clean Rh(111), surface Rh atom (bonded to 9 Rh, and to Cl and Al of the adsorbate; 0.1 Å above the adsorbate-free surface's top heavy atom) beside intact adsorbed AlMeCl2, θ = 1.01 nm⁻² by r²SCAN on r²SCAN+rVV10 geometries → ground-state QTAIM charge of Rh 0.02 e, Bader charge of Rh with the core hole (hole charge included) -0.09 e